r2SCAN+rVV10 gives the etch step (*Ge)3Ge(NH2) + H2O(g) → (*Ge)2Ge(NH2)(OH) + *GeH (H2O breaking the Ge-Ge back bond) on H-Ge(111) surface with each top Ge atom singly terminated (1.25 nm² surface cell) a change in the cell's outward dipole (at the transition state, from the surface before the step) of 0.08 e Å, a Hirshfeld charge of the reacting O atom (at the transition state) of -0.20 e, a Hirshfeld charge of the reacting H atom (at the transition state) of 0.01 e and a change in the cell's outward dipole (with the products adsorbed, from the surface before the step) of 0.01 e Å. r2SCAN+rVV10 predicts that the etch step (*Si)2(*SiH)SiH + F2(g) → (*Si)(*SiH)SiHF + *SiF (F2 breaking the Si-Si back bond; doped with As; As in place of a subsurface Si, two bonds from the site) on Si(100)-(2×1), with one H on each dimer atom (1.18 nm² cell) (remark: for very heavy doping, and the dopant's effect is uncertain by about 0.1 eV) has a change in the cell's outward dipole (after the step, with any gaseous product gone, from the surface before the step) of -0.15 e Å.